Simulation summary

* TiNi₆Si₄ (P6̄m2): vdW-DF3-opt2 density of states within about 0.4 eV of the Fermi level 0.540 states/eV per atom
* Rh₃AsP (I2₁2₁2₁): GGA-PBEsol density of states within about 0.4 eV of the Fermi level 0.536 states/eV per atom, highest zone-centre vibration of the computed cell 418.8 cm⁻¹
* ZrTa₂Rh₉ (P3̄m1), +2% strain along the [112̄0] axis, no transverse cell relaxation: vdW-DF3-opt2 density of states within about 0.4 eV of the Fermi level 0.728 states/eV per atom
* In3Al3PN5 (P3m1): HSE06 hybrid DFT density of states within about 0.4 eV of the Fermi level 0.065 states/eV per atom
* Ca₅Mg (P4/mmm): r2SCAN meta-GGA density of states within about 0.4 eV of the Fermi level 0.989 states/eV per atom
* WAl (Fd3̄m): MS1 density of states within about 0.4 eV of the Fermi level 0.336 states/eV per atom, Drude plasma energy (mean over directions) 3.198 eV, resistivity times mean free path, ρλ (mean over directions) 26.24 10⁻¹⁶ Ω m², energy relative to the P4/nmm structure 62.76 meV/atom
* LaLuAg₂Cu₂Zn₆ (Imm2), -0.8% isotropic strain within the (010) plane: r²SCAN+SOC density of states within about 0.4 eV of the Fermi level 0.433 states/eV per atom
* VSi (P213): HSE06 hybrid DFT density of states within about 0.4 eV of the Fermi level 0.353 states/eV per atom, highest zone-centre vibration of the computed cell 481.8 cm⁻¹